Calculated properties

According to isotropic Eliashberg theory in r2SCAN, Cu2ZrGa [P63/mmc, hexagonal] has a superconducting temperature by isotropic Eliashberg theory of 0.5 K.
According to Eliashberg theory (on r2SCAN's linear response, with PBEsol's spin-orbit correction), Hf2MoAl3 [P63/mmc, hexagonal] (spin-orbit: if heavy) has a superconducting temperature by isotropic Eliashberg theory of 1.7 K, a superconducting temperature by anisotropic Eliashberg theory in r2SCAN, with any correction for spin-orbit coupling of 2.0 K, an electron-phonon coupling λ of 0.53, a logarithmic mean energy of the phonons that couple in r2SCAN, with any correction for spin-orbit coupling of 16.1 meV, a Sommerfeld coefficient γ in r2SCAN, with any correction for spin-orbit coupling of 19.24 mJ/(mol K²) and a London penetration depth without defects in r2SCAN, with any correction for spin-orbit coupling of 103 nm.
According to isotropic Eliashberg theory in PBEsol, Sc4TiN5 [I4/m, tetragonal] has a superconducting temperature by isotropic Eliashberg theory of 0.0 K.
At the isotropic Eliashberg theory in r2SCAN level, MgZr3Zn4 [I4/mmm, tetragonal] shows a superconducting temperature by isotropic Eliashberg theory of 0.0 K.
According to isotropic Eliashberg theory in r2SCAN, Hf4N3 [R-3m, rhombohedral] has a superconducting temperature by isotropic Eliashberg theory of 2.8 K.
According to isotropic Eliashberg theory in r2SCAN, ordered Sr0.5Ca0.5Si2 [I-4m2, tetragonal] (spin-orbit: if heavy) has a superconducting temperature by isotropic Eliashberg theory of 0.3 K.
According to isotropic Eliashberg theory in r2SCAN, Sc3S4 [I4/mmm] has a superconducting temperature by isotropic Eliashberg theory of 0.0 K.
According to isotropic Eliashberg theory in r2SCAN, CrB-type SrSi [Cmcm] has a superconducting temperature by isotropic Eliashberg theory of 0.0 K.
At the isotropic Eliashberg theory in r2SCAN level, Sc5Si6 [Cmmm, orthorhombic] shows a superconducting temperature by isotropic Eliashberg theory of 0.0 K.
According to isotropic Eliashberg theory in r2SCAN, Hf3ZrN2 [C2/m] has a superconducting temperature by isotropic Eliashberg theory of 2.8 K.
According to isotropic Eliashberg theory in PBEsol, BiSc2O2 [I4/mmm, tetragonal] has a superconducting temperature by isotropic Eliashberg theory of 0.6 K.
At the isotropic Eliashberg theory in PBEsol level, LaRhPdGe2 [P4/nmm, tetragonal] shows a superconducting temperature by isotropic Eliashberg theory of 3.3 K.
According to isotropic Eliashberg theory in r2SCAN, SrNi3Ga2 [Cmmm, orthorhombic] (spin-orbit: if heavy) has a superconducting temperature by isotropic Eliashberg theory of 0.6 K.
At the isotropic Eliashberg theory in r2SCAN level, Ti5O [C2/c, monoclinic] shows a superconducting temperature by isotropic Eliashberg theory of 0.8 K.
According to isotropic Eliashberg theory in r2SCAN, ZrNb5C6 [C2/m, monoclinic] has a superconducting temperature by isotropic Eliashberg theory of 12.0 K.
According to isotropic Eliashberg theory in r2SCAN, Zr4BN3 [Pm-3m] has a superconducting temperature by isotropic Eliashberg theory of 4.9 K.
According to isotropic Eliashberg theory in r2SCAN, YAlC [Cmcm] has a superconducting temperature by isotropic Eliashberg theory of 0.0 K.
At the isotropic Eliashberg theory in r2SCAN level, Y2AlS [Cmcm, orthorhombic] shows a superconducting temperature by isotropic Eliashberg theory of 0.5 K.
According to isotropic Eliashberg theory in r2SCAN, HfTi2N2 [Immm, orthorhombic] has a superconducting temperature by isotropic Eliashberg theory of 0.3 K.
At the isotropic Eliashberg theory in PBEsol level, Ti3ON [R3c] shows a superconducting temperature by isotropic Eliashberg theory of 5.3 K.
According to isotropic Eliashberg theory in r2SCAN, Ti4AlCO2 [P63/mmc, hexagonal] has a superconducting temperature by isotropic Eliashberg theory of 2.9 K.
At the isotropic Eliashberg theory in PBEsol level, LaRh3B2 [P6/mmm] shows a superconducting temperature by isotropic Eliashberg theory of 4.7 K. In the lab, LaRh3B2 (P6/mmm) shows a superconducting temperature of 2.82 K (CaCu5 type).
According to isotropic Eliashberg theory in PBEsol, A15 Mo3Ge has a superconducting temperature by isotropic Eliashberg theory of 1.1 K. Measurements on Mo3Ge (Pm-3n) find a superconducting temperature of 1.43 K (A15).
According to Eliashberg theory (on r2SCAN's linear response, with PBEsol's spin-orbit correction), Hf2W3Re2 [I4/mmm, tetragonal] (spin-orbit: if heavy) has a superconducting temperature by isotropic Eliashberg theory of 0.0 K, a superconducting temperature by anisotropic Eliashberg theory in r2SCAN, with any correction for spin-orbit coupling of 0.0 K, an electron-phonon coupling λ of 0.19, a logarithmic mean energy of the phonons that couple in r2SCAN, with any correction for spin-orbit coupling of 16.8 meV, a Sommerfeld coefficient γ in r2SCAN, with any correction for spin-orbit coupling of 7.19 mJ/(mol K²) and a product of λ and the phonons' mean square energy in r2SCAN, with any correction for spin-orbit coupling of 65 meV².
At the isotropic Eliashberg theory in r2SCAN level, SrSmAl4 [F-43m, cubic] shows a superconducting temperature by isotropic Eliashberg theory of 0.2 K.
At the isotropic Eliashberg theory in PBEsol level, Zr3GaC4 [Pm-3m] shows a superconducting temperature by isotropic Eliashberg theory of 2.9 K.
At the isotropic Eliashberg theory in r2SCAN level, Hf3BN2 [Cmcm, orthorhombic] shows a superconducting temperature by isotropic Eliashberg theory of 2.4 K.
According to isotropic Eliashberg theory in r2SCAN, KSrNb2O6 [P4/mmm, tetragonal] has a superconducting temperature by isotropic Eliashberg theory of 0.0 K.
According to isotropic Eliashberg theory in PBEsol, Zr4Zn2O [C2/m, monoclinic] has a superconducting temperature by isotropic Eliashberg theory of 4.9 K.
According to isotropic Eliashberg theory in r2SCAN, Cu3TiSe4 [P-43m, cubic] has a superconducting temperature by isotropic Eliashberg theory of 1.5 K.
According to isotropic Eliashberg theory in r2SCAN, Sc2Ni3Be [P63/mmc, hexagonal] has a superconducting temperature by isotropic Eliashberg theory of 0.0 K.
At the Eliashberg theory (on r2SCAN's linear response, with PBEsol's spin-orbit correction) level, TaMo4 [I4/m, tetragonal] (spin-orbit: if heavy) shows a superconducting temperature by isotropic Eliashberg theory of 0.0 K, a superconducting temperature by anisotropic Eliashberg theory in r2SCAN, with any correction for spin-orbit coupling of 0.0 K, an electron-phonon coupling λ of 0.25, a logarithmic mean energy of the phonons that couple in r2SCAN, with any correction for spin-orbit coupling of 22.3 meV, a Sommerfeld coefficient γ in r2SCAN, with any correction for spin-orbit coupling of 6.16 mJ/(mol K²) and a product of λ and the phonons' mean square energy in r2SCAN, with any correction for spin-orbit coupling of 144 meV².